DFT results

According to r²SCAN+rVV10, KBi$_{5}$S$_{8}$ (space group #8) has a modulus of elasticity in shear of 11 GPa and a modulus of elasticity of 28 GPa. According to r2SCAN, rock-salt lithium chloride (100) (space group #225) has a γ$_{surf}$ of 0.2 J/m². At the PBEsol level, Ba$_{2}$Ni$_{3}$N$_{2}$ (space group #41) shows a bulk modulus of 83 GPa. At the r²SCAN+rVV10 level, SrPtGe (space group #198) shows a modulus of elasticity in shear of 23 GPa and a modulus of elasticity of 62 GPa.